1. amorphous InGaZnO$_{4}$ generated with a cooling rate of 3 K/ps, In atom (bonded to 6 O; 3.15 Å from the defect) at interstitial H (charge -1; as a hydroxyl; nearest metals Ga at 2.4 Å, Ga at 2.4 Å, Zn at 2.5 Å, In at 3.1 Å and In at 3.2 Å): r2SCAN (remark: such values missed their lab check, which had only other elements; a learned potential made the glass; metals trap two of the electrons, and in HSE06 such forms are almost never as stable as charge +1; includes a lasting rearrangement of the glass) ¹¹⁵In quadrupolar coupling constant C_Q 261 MHz, asymmetry parameter η of the electric field gradient tensor 0.40
2. amorphous indium gallium zinc oxide with an atomic ratio of In:Ga:Zn = 2:1:2, In atom (bonded to 4 O at 2.00 to 2.11 Å) (the lower in coupling of 2 such), defect-free, melt-quenched sample 1: LAK on r²SCAN geometries (remark: such values missed their lab check, which had only other elements; a learned potential made the glass) ¹¹⁵In quadrupolar coupling constant C_Q -250 MHz
3. amorphous In-Ga-Zn oxide (In:Ga:Zn = 2:1:1), In atom (bonded to 6 O; 3.44 Å from the defect) at interstitial H (charge -1; as a hydroxyl; nearest metals Zn at 2.3 Å, In at 2.6 Å, In at 2.7 Å, In at 3.0 Å and In at 3.0 Å): r2SCAN (remark: such values missed their lab check, which had only other elements; a learned potential made the glass; it may ionize in a larger cell; metals trap two of the electrons, and in HSE06 such forms are almost never as stable as charge +1) ¹¹⁵In quadrupolar coupling constant C_Q 271 MHz, asymmetry parameter η of the electric field gradient tensor 0.82
4. In$_{2}$O$_{3}$ with an amorphous structure, In atom (bonded to 6 O; 3.51 Å from the defect) at interstitial H (charge +1; as a hydroxyl; nearest metals In at 2.6 Å, In at 2.6 Å, In at 2.9 Å, In at 3.0 Å and In at 3.2 Å): HSE06 on r²SCAN geometries (remark: such values missed their lab check, which had only other elements; a learned potential made the glass) ¹¹⁵In quadrupolar coupling constant C_Q -142 MHz
5. amorphous indium gallium zinc oxide with an atomic ratio of In:Ga:Zn = 4:2:3, In atom (bonded to 6 O at 2.08 to 2.40 Å) (the lower in coupling of 2 such), defect-free, melt-quenched sample 2: HSE06 on r²SCAN geometries (remark: such values missed their lab check, which had only other elements; a learned potential made the glass) ¹¹⁵In quadrupolar coupling constant C_Q -267 MHz